* CuGa3As2Se2 (P-4m2): AMSET (on r2SCAN's bands) electron mobility μn in the solar cell 4436.2 cm²/Vs, hole mobility (μh) of the cell's absorber 119.1 cm²/Vs